First-principles data

Compound, Space group, Functional, CIELAB lightness, CIELAB a*, CIELAB yellow-blue coordinate b*, C*ab
ThCoBN, P4/nmm, r²SCAN, 70, 4, 0.00, 4
La₂Ni₄GaSi, "P3̄m1, No. 164", r²SCAN, 77, 2, 4, 5
ScIrPtSn, "F4̄3m, No. 216", r²SCAN, 69, 1, 3, 3
Hf2PdSb3, P-4m2, r²SCAN, 75, 5, 6, 8
Ta₄Nb₃Ru, "P4/mmm, No. 123", r²SCAN, 81, 0.00, 7, 7
ordered Mg₂NiGa₀.₅Al₀.₅, "P6̄m2, No. 187", r²SCAN, 80, 4, 7, 8
La₃RuAg₂, "Immm, No. 71", r²SCAN, 78, 6, 2, 6
SrLa₂Zn, "P4/mmm, No. 123", r²SCAN, 80, 2, -4, 4